Simulation summary

Q: What does BEEF-vdW give for the (001) surface of Sc5ZrRu6 in Immm (20.2 Å film) (remark: doubtful: it includes the strain energy of another functional's geometry)?
A: The surface energy is 1.89 J/m2.

Task: estimate the DFT-PBEsol result for the (100) surface of ZrNiSi in Imm2 (3.9 Å film).
Answer: surface energy 2.41 J/m2

Task: estimate the PET-OMAD-S (machine-learned potential) result for the (100) surface of Ag3Cu in P4/nmm (4.3 Å film).
Answer: surface energy 1.38 J/m2

Q: What does DFT-r2SCAN give for the SnTaO3(100) surface in C2 (slab thickness = 7.7 Å)?
A: The surface energy is 0.80 J/m2.